Calculations on GaGeO3 [P-31m] with r2SCAN with the gap of HSE06, with independent particles yield a film k at 193 nm of 0.43 and a thin-film refractive index (n) at λ = 193 nm of 2.15.
Calculations on monoclinic Bi2Sc3Te [C2/m, #12] with r2SCAN+rVV10, with independent particles yield a film k at 193 nm of 1.97 and a thin-film refractive index (n) at λ = 193 nm of 1.56.
Calculations on tetragonal BiSnIn [I4mm, #107] with r2SCAN+rVV10, with independent particles yield a film k at 193 nm of 1.96, a thin-film refractive index (n) at λ = 193 nm of 0.27 and a thickness giving an optical density (OD) of 3 at a wavelength of 193 nm of 62 nm.
With r2SCAN+rVV10 with the gap of HSE06, with independent particles, we obtain for rhombohedral InBi4Se7 [R-3m, #166] a film k at 193 nm of 1.59 and a thin-film refractive index (n) at λ = 193 nm of 0.87.